| Formula | Space group | Theory | Result |
|---|---|---|---|
| Sc2Zn2In | P4/mbm | r²SCAN | states at the Fermi level per eV per atom of its element (Sc 3d) 0.99; states at the Fermi level per eV per atom of its element (Zn 3d) 0.016; states at the Fermi level per eV per atom of its element (In 5s) 0.020; states at the Fermi level per eV per atom of its element (In 5p) 0.22 |
| monoclinic Mg2NiSi2 | C2/m, monoclinic | r²SCAN | states at the Fermi level per eV per atom of its element (Ni 3d) 0.37; states at the Fermi level per eV per atom of its element (Si 3p) 0.38 |
| orthorhombic Sc2Cu4Zn5 | Fmmm, orthorhombic | r²SCAN | states at the Fermi level per eV per atom of its element (Sc 3d) 0.89; states at the Fermi level per eV per atom of its element (Cu 3d) 0.060; states at the Fermi level per eV per atom of its element (Zn 3d) 0.007 |
| cubic Ti5Rh3 | Im-3m, cubic | r²SCAN | states at the Fermi level per eV per atom of its element (Ti 3d) 1.28; states at the Fermi level per eV per atom of its element (Rh 4d) 0.61 |
| Co3AuAl4 | P4/mmm | r²SCAN | states at the Fermi level per eV per atom of its element (Co 3d) 0.29; states at the Fermi level per eV per atom of its element (Au 5d) 0.051; states at the Fermi level per eV per atom of its element (Al 3p) 0.14 |
| monoclinic TaRh2Te6 | C2/m, monoclinic | r2SCAN+rVV10 | states at the Fermi level per eV per atom of its element (Rh 4d) 0.33; states at the Fermi level per eV per atom of its element (Ta 5d) 0.89; states at the Fermi level per eV per atom of its element (Te 5s) 0.019; states at the Fermi level per eV per atom of its element (Te 5p) 0.31 |
| tetragonal Ca2ScAlO | P4/mmm, tetragonal | r²SCAN | states at the Fermi level per eV per atom of its element (Ca 3d) 0.19; states at the Fermi level per eV per atom of its element (Sc 3d) 0.47; states at the Fermi level per eV per atom of its element (Al 3p) 0.22; states at the Fermi level per eV per atom of its element (O 2p) 0.002 |
| NiRuTeO6 | P-31c | r2SCAN+U | states at the Fermi level per eV per atom of its element (Ni 3d) 0.006; states at the Fermi level per eV per atom of its element (Ru 4d) 0.64; states at the Fermi level per eV per atom of its element (Te 5s) 0.042; states at the Fermi level per eV per atom of its element (Te 5p) 0.008; states at the Fermi level per eV per atom of its element (O 2p) 0.049 |
| tetragonal Ti10NiSb5 | I422, tetragonal | r²SCAN | states at the Fermi level per eV per atom of its element (Ti 3d) 0.92; states at the Fermi level per eV per atom of its element (Ni 3d) 0.66; states at the Fermi level per eV per atom of its element (Sb 5s) 0.007; states at the Fermi level per eV per atom of its element (Sb 5p) 0.062 |
| orthorhombic BaPtGa4 | Pmma, orthorhombic | r²SCAN | states at the Fermi level per eV per atom of its element (Ba 5d) 0.23; states at the Fermi level per eV per atom of its element (Pt 5d) 0.17; states at the Fermi level per eV per atom of its element (Ga 4s) 0.074; states at the Fermi level per eV per atom of its element (Ga 4p) 0.21 |
| cubic Ba2LaPdO6 | Fm-3m, cubic | r²SCAN | states at the Fermi level per eV per atom of its element (Ba 5d) 0.095; states at the Fermi level per eV per atom of its element (La 5d) 0.039; states at the Fermi level per eV per atom of its element (La 4f) 0.047; states at the Fermi level per eV per atom of its element (Pd 4d) 1.65; states at the Fermi level per eV per atom of its element (O 2p) 0.57 |
| rhombohedral Zr2Ir3Ge | R-3m, rhombohedral | r²SCAN | states at the Fermi level per eV per atom of its element (Zr 4d) 0.58; states at the Fermi level per eV per atom of its element (Ir 5d) 0.33; states at the Fermi level per eV per atom of its element (Ge 4s) 0.042; states at the Fermi level per eV per atom of its element (Ge 4p) 0.21 |
| hexagonal MgWB4 | P6/mmm, hexagonal | r²SCAN | states at the Fermi level per eV per atom of its element (W 5d) 0.40; states at the Fermi level per eV per atom of its element (B 2p) 0.083 |
| Hf3Ni12Sn | P4/mmm | r²SCAN | states at the Fermi level per eV per atom of its element (Hf 5d) 0.049; states at the Fermi level per eV per atom of its element (Ni 3d) 0.073; states at the Fermi level per eV per atom of its element (Sn 5s) 0.015; states at the Fermi level per eV per atom of its element (Sn 5p) 0.22 |
| hexagonal SrNi2Sn | P63/mmc, hexagonal | r²SCAN | states at the Fermi level per eV per atom of its element (Sr 4d) 0.28; states at the Fermi level per eV per atom of its element (Ni 3d) 0.65; states at the Fermi level per eV per atom of its element (Sn 5s) 0.022; states at the Fermi level per eV per atom of its element (Sn 5p) 0.46 |
| orthorhombic LiNb2O5 | Cmcm, orthorhombic | r²SCAN | states at the Fermi level per eV per atom of its element (Nb 4d) 0.48; states at the Fermi level per eV per atom of its element (O 2p) 0.027 |
| monoclinic Ag2In4Ga | C2/m, monoclinic | r²SCAN | states at the Fermi level per eV per atom of its element (Ag 4d) 0.056; states at the Fermi level per eV per atom of its element (In 5s) 0.12; states at the Fermi level per eV per atom of its element (In 5p) 0.36; states at the Fermi level per eV per atom of its element (Ga 4s) 0.078; states at the Fermi level per eV per atom of its element (Ga 4p) 0.32 |
| cubic Ra2CaReO6 | Fm-3m, cubic | r²SCAN | states at the Fermi level per eV per atom of its element (Ra 6d) 0.079; states at the Fermi level per eV per atom of its element (Ca 3d) 0.11; states at the Fermi level per eV per atom of its element (Re 5d) 1.87; states at the Fermi level per eV per atom of its element (O 2p) 0.19 |
| Ba5Ag4Zn | P4/mmm | r²SCAN | states at the Fermi level per eV per atom of its element (Ba 5d) 1.21; states at the Fermi level per eV per atom of its element (Ag 4d) 0.035; states at the Fermi level per eV per atom of its element (Zn 3d) 0.007 |
| tetragonal CaMgIn6 | P4/mmm, tetragonal | r²SCAN | states at the Fermi level per eV per atom of its element (Ca 3d) 0.46; states at the Fermi level per eV per atom of its element (In 5s) 0.11; states at the Fermi level per eV per atom of its element (In 5p) 0.36 |
| monoclinic CuAg8Ga2 | C2/m, monoclinic | r²SCAN | states at the Fermi level per eV per atom of its element (Cu 3d) 0.080; states at the Fermi level per eV per atom of its element (Ag 4d) 0.048; states at the Fermi level per eV per atom of its element (Ga 4s) 0.10; states at the Fermi level per eV per atom of its element (Ga 4p) 0.50 |
| monoclinic CuZn2In | P21/m, monoclinic | r²SCAN | states at the Fermi level per eV per atom of its element (Cu 3d) 0.075; states at the Fermi level per eV per atom of its element (Zn 3d) 0.007; states at the Fermi level per eV per atom of its element (In 5s) 0.11; states at the Fermi level per eV per atom of its element (In 5p) 0.31 |
| tetragonal RuPt3 | P4/mmm, tetragonal | r²SCAN | states at the Fermi level per eV per atom of its element (Ru 4d) 1.82; states at the Fermi level per eV per atom of its element (Pt 5d) 0.89 |
| trigonal SnSbAs | P3m1, trigonal | r2SCAN+rVV10 | states at the Fermi level per eV per atom of its element (Sn 5s) 0.058; states at the Fermi level per eV per atom of its element (Sn 5p) 0.45; states at the Fermi level per eV per atom of its element (Sb 5s) 0.050; states at the Fermi level per eV per atom of its element (Sb 5p) 0.59; states at the Fermi level per eV per atom of its element (As 4s) 0.069; states at the Fermi level per eV per atom of its element (As 4p) 0.34 |
| La3Cu2Ag | P-3m1 | r²SCAN | states at the Fermi level per eV per atom of its element (La 5d) 0.98; states at the Fermi level per eV per atom of its element (La 4f) 0.12; states at the Fermi level per eV per atom of its element (Cu 3d) 0.11; states at the Fermi level per eV per atom of its element (Ag 4d) 0.069 |
| Heusler ErPd2Sn | - | r²SCAN | states at the Fermi level per eV per atom of its element (Er 5d) 0.50; states at the Fermi level per eV per atom of its element (Pd 4d) 0.27; states at the Fermi level per eV per atom of its element (Sn 5s) 0.032; states at the Fermi level per eV per atom of its element (Sn 5p) 0.53 |
| Ba2MgPt3Sb4 | P-4m2 | r2SCAN+rVV10 | states at the Fermi level per eV per atom of its element (Ba 5d) 0.21; states at the Fermi level per eV per atom of its element (Pt 5d) 0.26; states at the Fermi level per eV per atom of its element (Sb 5s) 0.026; states at the Fermi level per eV per atom of its element (Sb 5p) 0.32 |
| Sc3NiPt2 | P4/mmm | r²SCAN | states at the Fermi level per eV per atom of its element (Sc 3d) 0.50; states at the Fermi level per eV per atom of its element (Ni 3d) 0.51; states at the Fermi level per eV per atom of its element (Pt 5d) 0.23 |
| Sr2ZnAs2 | P-6m2 | r2SCAN+rVV10 | states at the Fermi level per eV per atom of its element (Sr 4d) 0.074; states at the Fermi level per eV per atom of its element (Zn 3d) 0.00; states at the Fermi level per eV per atom of its element (As 4s) 0.006; states at the Fermi level per eV per atom of its element (As 4p) 0.18 |
| trigonal Ag3Zn7Al | P3m1, trigonal | r²SCAN | states at the Fermi level per eV per atom of its element (Ag 4d) 0.031; states at the Fermi level per eV per atom of its element (Zn 3d) 0.008; states at the Fermi level per eV per atom of its element (Al 3p) 0.32 |
| tetragonal Hf10AgSb5 | I422, tetragonal | r²SCAN | states at the Fermi level per eV per atom of its element (Hf 5d) 0.67; states at the Fermi level per eV per atom of its element (Ag 4d) 0.091; states at the Fermi level per eV per atom of its element (Sb 5s) 0.012; states at the Fermi level per eV per atom of its element (Sb 5p) 0.082 |
| Y2BiO2 | I4/mmm | r²SCAN | states at the Fermi level per eV per atom of its element (Y 4d) 0.053; states at the Fermi level per eV per atom of its element (Bi 6s) 0.015; states at the Fermi level per eV per atom of its element (Bi 6p) 0.42; states at the Fermi level per eV per atom of its element (O 2p) 0.009 |